According to WC, MgPtCuTl (F-43m) has a mean density of states in a window of roughly ±0.2 eV centred on EF of 0.312 states/eV per atom and an average Fermi velocity of 10.68 10⁵ m/s. At the DFT-r2SCAN level, NbRu3 (Pmm2) (on the lattice of MoRu3) shows a mean density of states in a window of roughly ±0.2 eV centred on EF of 1.061 states/eV per atom, an average Fermi velocity of 3.776 10⁵ m/s, an intraband plasma frequency ωp (isotropic average) of 6.418 eV and a ρ × λ (directional average) of 5.797 10⁻¹⁶ Ω m². According to DFT-r2SCAN, Ca2Mn3As2O2 (I-4m2) has a mean density of states in a window of roughly ±0.2 eV centred on EF of 0.272 states/eV per atom, a spin polarization around the Fermi energy of -19.67 % and a largest local magnetic moment (spin contribution) of 3.903 μ_B. At the DFT-r2SCAN level, RhP (P63/mmc) shows a mean density of states in a window of roughly ±0.2 eV centred on EF of 0.566 states/eV per atom and an average Fermi velocity of 5.868 10⁵ m/s. According to TM, NiB (Cmcm) (-4.5% uniaxial strain along [010], other dimensions held) has a mean density of states in a window of roughly ±0.2 eV centred on EF of 0.275 states/eV per atom, an average Fermi velocity of 4.598 10⁵ m/s, a strain energy of 30.50 meV/atom and a uniaxial stress (tension positive) of -28.77 GPa. According to DFT-r2SCAN, Ti3Rh (Pm-3n) has a mean density of states in a window of roughly ±0.2 eV centred on EF of 1.381 states/eV per atom. According to OFR2, Ti2VCu (P42/mmc) (on the lattice of Ti2VAu) has a mean density of states in a window of roughly ±0.2 eV centred on EF of 0.986 states/eV per atom. At the DFT-PBEsol level, CrB-type YSi (Cmcm) (-4.5% uniaxial strain along [010]) shows a mean density of states in a window of roughly ±0.2 eV centred on EF of 0.520 states/eV per atom, an average Fermi velocity of 4.404 10⁵ m/s, a strain energy of 30.48 meV/atom and a uniaxial stress (tension positive) of -10.61 GPa. At the vdW-DF-cx level, TiPd2Cd (P4/mmm) shows a mean density of states in a window of roughly ±0.2 eV centred on EF of 0.838 states/eV per atom and an average Fermi velocity of 3.172 10⁵ m/s. According to v2-sregTM, V2Mn3Al (P4/mmm) (remark: doubtful) has a mean density of states in a window of roughly ±0.2 eV centred on EF of 0.587 states/eV per atom, a spin polarization around the Fermi energy of 6.52 % and a largest local magnetic moment (spin contribution) of 2.422 μ_B. According to r2SCAN+rVV10, VTe2 (P-3m1) has a mean density of states in a window of roughly ±0.2 eV centred on EF of 0.737 states/eV per atom, an average Fermi velocity of 2.434 10⁵ m/s, a spin polarization around the Fermi energy of 73.89 % and a largest local magnetic moment (spin contribution) of 1.623 μ_B. According to DFT-HSE06, RhZnCu4 (F-43m) (on the lattice of RhAuCu4) has a mean density of states in a window of roughly ±0.2 eV centred on EF of 0.372 states/eV per atom. At the DFT-r2SCAN level, CaMgAu2 (P4/mmm) shows a mean density of states in a window of roughly ±0.2 eV centred on EF of 0.386 states/eV per atom and an average Fermi velocity of 8.652 10⁵ m/s. At the MS-B86bl level, Mo2Cr3Fe (R-3m) (at 4 GPa) shows a mean density of states in a window of roughly ±0.2 eV centred on EF of 1.304 states/eV per atom. According to DFT-r2SCAN, MoCu3 (Pmm2) has a mean density of states in a window of roughly ±0.2 eV centred on EF of 0.571 states/eV per atom, an average Fermi velocity of 3.249 10⁵ m/s, an intraband plasma frequency ωp (isotropic average) of 4.764 eV and a ρ × λ (directional average) of 11.71 10⁻¹⁶ Ω m². At the GAM level, ScNiCoIn (F-43m) (on the lattice of ScIrCoIn) shows a mean density of states in a window of roughly ±0.2 eV centred on EF of 0.525 states/eV per atom, an average Fermi velocity of 3.911 10⁵ m/s, a spin polarization around the Fermi energy of 9.46 % and a largest local magnetic moment (spin contribution) of 1.205 μ_B. According to DFT-r2SCAN, Pt2Si (I4/mmm) (+1.2% biaxial strain in the (100) plane) has a mean density of states in a window of roughly ±0.2 eV centred on EF of 0.233 states/eV per atom, an average Fermi velocity of 11.44 10⁵ m/s, a strain energy of 3.444 meV/atom and a mean biaxial stress (tension positive) of 2.826 GPa. At the MS2 level, TiVGeSi3 (C2) shows a mean density of states in a window of roughly ±0.2 eV centred on EF of 0.319 states/eV per atom. At the optPBE-vdW level, Re3S5Se (P3m1) shows a mean density of states in a window of roughly ±0.2 eV centred on EF of 1.072 states/eV per atom. According to DFT-r2SCAN, Zr2AuAg (I4/mmm) (on the lattice of Zr2AuZn) has a mean density of states in a window of roughly ±0.2 eV centred on EF of 0.991 states/eV per atom, an average Fermi velocity of 5.172 10⁵ m/s, a Drude ħω_p (c-axis component) of 6.138 eV, a ρ × λ (directional average) of 6.704 10⁻¹⁶ Ω m², a ρλ figure of merit for basal-plane transport of 6.127 10⁻¹⁶ Ω m² and a bulk resistivity × MFP, c direction of 8.259 10⁻¹⁶ Ω m². At the DFT-PBEsol level, Sc3AlO (Cmmm) shows a mean density of states in a window of roughly ±0.2 eV centred on EF of 0.536 states/eV per atom, an isotropic shear modulus μ (Hill approximation) of 67.64 GPa, a Hill Young's modulus EH of 166.4 GPa, a Hill-averaged Poisson ratio of 0.230, a polycrystalline longitudinal sound velocity of 7.352 km/s and a transverse sound velocity vt of the polycrystalline aggregate of 4.354 km/s. According to DFT-r2SCAN, Ta3Rh (Pm-3n) has a mean density of states in a window of roughly ±0.2 eV centred on EF of 0.436 states/eV per atom, an isotropic shear modulus μ (Hill approximation) of 116.6 GPa, a Hill Young's modulus EH of 300.6 GPa, a single-crystal elastic constant C11 of 474.3 GPa, a single-crystal elastic constant C12 of 120.1 GPa and a single-crystal elastic constant C44 of 87.56 GPa. At the WC level, Hf3TaO (Pm-3m) shows a mean density of states in a window of roughly ±0.2 eV centred on EF of 0.529 states/eV per atom. At the DFT-r2SCAN level, Ti4W (I4/m) shows a mean density of states in a window of roughly ±0.2 eV centred on EF of 1.516 states/eV per atom. According to HSEsol+SOC, BaAgZn2Ga (Imm2) (at 4 GPa) has a mean density of states in a window of roughly ±0.2 eV centred on EF of 0.342 states/eV per atom. At the r2SCAN+D3(BJ)-ATM+SOC level, SrPd7 (Fm-3m) (on the lattice of CaPd7) shows a mean density of states in a window of roughly ±0.2 eV centred on EF of 1.233 states/eV per atom. At the AM05 level, PtAgCu6 (P4/mmm) shows a mean density of states in a window of roughly ±0.2 eV centred on EF of 0.267 states/eV per atom. According to DFT-HSE06, ordered Pd4Te0.5S0.5 (P-4) (-2.4% biaxial strain in the (001) plane) has a mean density of states in a window of roughly ±0.2 eV centred on EF of 0.340 states/eV per atom, a strain energy of 8.480 meV/atom and a mean biaxial stress (tension positive) of -3.447 GPa. According to DFT-PBEsol, W4Ni3 (P6/mmm) has a mean density of states in a window of roughly ±0.2 eV centred on EF of 1.135 states/eV per atom, an isotropic shear modulus μ (Hill approximation) of 82.84 GPa, a Hill Young's modulus EH of 227.5 GPa, a single-crystal elastic constant C11 of 407.1 GPa, a single-crystal elastic constant C12 of 329.9 GPa and a single-crystal elastic constant C13 of 153.8 GPa. According to DFT (LDA), Co2HfSi2 (I4/mmm) (-3% biaxial strain in the (100) plane) has a mean density of states in a window of roughly ±0.2 eV centred on EF of 0.553 states/eV per atom. At the r2SCAN+D3(BJ) level, NbW2S4Te2 (Cm) (at 4.5 GPa) shows a mean density of states in a window of roughly ±0.2 eV centred on EF of 0.378 states/eV per atom. At the DFT (LDA) level, Zn2LaSi2 (P4/mmm) (on the lattice of Mg2LaSi2) shows a mean density of states in a window of roughly ±0.2 eV centred on EF of 0.325 states/eV per atom.